First-principles data

Na2PdO2 (Cmc2_1, #36)
functional: HLE17
remark: doubtful
hole conductivity effective mass (directional harmonic mean): 3.093 m0

LaLuCu2O2S2 (P4mm, #99)
functional: r²SCAN+D3(BJ)-ATM
hole conductivity effective mass (directional harmonic mean): 0.866 m0

P2S3 (P-1, #2)
functional: OFR2
hole conductivity effective mass (directional harmonic mean): 1.158 m0

CdZn3S3Se (Pmm2, #25)
functional: r²SCAN+D3(BJ)
hole conductivity effective mass (directional harmonic mean): 0.373 m0

KBrCl2 (R-3m, #166)
functional: mTASK
remark: doubtful
hole conductivity effective mass (directional harmonic mean): 3.241 m0

La4InAgS8 (F-43m, #216)
functional: HSE06 hybrid DFT
remark: doubtful
hole conductivity effective mass (directional harmonic mean): 0.829 m0

HgZn2SSe2 (Cm, #8)
functional: r2SCAN meta-GGA
hole conductivity effective mass (directional harmonic mean): 0.247 m0

Cs2PtF4Cl2 (I4/mmm)
functional: r2SCAN meta-GGA
hole conductivity effective mass (directional harmonic mean): 2.520 m0

P2Te2S (R-3m, #166)
functional: HSE06+D3(BJ)
hole conductivity effective mass (directional harmonic mean): 0.194 m0
G_VRH: 40.57 GPa
Young's modulus (Voigt–Reuss–Hill average): 96.92 GPa
second-order elastic constant C11: 153.8 GPa
second-order elastic constant C12: 25.10 GPa
second-order elastic constant C13: 22.70 GPa

CsTaO3 (R-3, #148)
functional: TASK
hole conductivity effective mass (directional harmonic mean): 1.899 m0

Mg2PbSnS4 (Pmm2)
functional: DFT (PBEsol)
hole conductivity effective mass (directional harmonic mean): 0.434 m0

BaBeSnO4 (Cm)
functional: r²SCAN+D3(BJ)-ATM
hole conductivity effective mass (directional harmonic mean): 2.740 m0

CaAl2Ge2O8 (P-3, #147)
functional: SCAN+rVV10
remark: doubtful
hole conductivity effective mass (directional harmonic mean): 5.060 m0

BaSrH3Br (C2/m, #12)
functional: r²SCAN+D3(BJ)
hole conductivity effective mass (directional harmonic mean): 0.390 m0
highest Gamma-point phonon wavenumber of the calculated cell: 1031 1/cm
excess enthalpy over a mechanical mixture of P-3m1 Ba2H3Br and P-3m1 Sr2H3Br: 7.556 meV atom⁻¹

CsKCa2P2 (P4mm)
functional: SCAN
hole conductivity effective mass (directional harmonic mean): 0.843 m0

Li2CdI4 (I-42m, #121)
functional: DFT (PBEsol)
hole conductivity effective mass (directional harmonic mean): 0.830 m0
G_VRH: 4.57 GPa
Young's modulus (Voigt–Reuss–Hill average): 11.91 GPa
second-order elastic constant C11: 12.88 GPa
second-order elastic constant C12: 7.18 GPa

LiYPtSn (F-43m, #216)
functional: WC
hole conductivity effective mass (directional harmonic mean): 0.258 m0

CdAlPSe (R3m, #160)
functional: DFT-LDA
hole conductivity effective mass (directional harmonic mean): 0.277 m0

Y2CS (R3m, #160)
functional: GLLB-SC
remark: doubtful
hole conductivity effective mass (directional harmonic mean): 0.578 m0

ZnTlAlS3Te (P1, #1)
functional: DFT (PBEsol)
hole conductivity effective mass (directional harmonic mean): 0.232 m0
G_VRH: 18.67 GPa
Young's modulus (Voigt–Reuss–Hill average): 48.39 GPa
highest Gamma-point phonon wavenumber of the calculated cell: 420.2 1/cm
isotropic Poisson ratio (VRH): 0.296
speed of sound (longitudinal, polycrystalline): 3.585 km/s

Ba2AlTaO6 (Fm-3m, #225)
functional: rSCAN
remark: doubtful
hole conductivity effective mass (directional harmonic mean): 1.216 m0

LiCdTeI (R3m)
functional: mTASK
remark: doubtful
hole conductivity effective mass (directional harmonic mean): 0.353 m0

Mg5S3SeTe (Imm2, #44)
functional: DFT (PBEsol)
remark: doubtful
hole conductivity effective mass (directional harmonic mean): 0.635 m0

KGaSe2 (C2/c, #15)
functional: TASK
hole conductivity effective mass (directional harmonic mean): 1.525 m0